[r2SCANh] Cs3In2I7 (I4/mmm): computed band gap = 0.00 eV
[HSE06] Hf3GeO8 (I-42m), neutral O vacancy: total magnetic moment change ΔM upon vacancy formation = 0.00 μB
[r2SCAN] fergusonite LaNbO4 (C2/c): high-frequency relative permittivity = 4.42, minimum optical phonon frequency at q = 0 = 95 cm-1, maximum zone-center phonon frequency with LO-TO splitting = 825 cm-1
[r2SCAN+rVV10] BaLaZnTe3(101) (Pnma): E_surf = 0.47 J m⁻²
[HSE06] CdSO3 (P2_1/c): computed band gap = 4.93 eV
[the study of doping limits (r2SCAN, against HSE06's band edges)] KLiTe (P4/nmm): p-type doping limit above the VBM = -0.39 eV, n-type pinning energy below the CBM = -0.04 eV, minimum of the electron and hole doping limits = -0.39 eV
[r2SCAN] Y4Fe3Al16 (Pm): incompressibility = 86 GPa
[r2SCAN] Sm2Pd5Cu5(110) (Pmmm): E_surf = 1.61 J m⁻²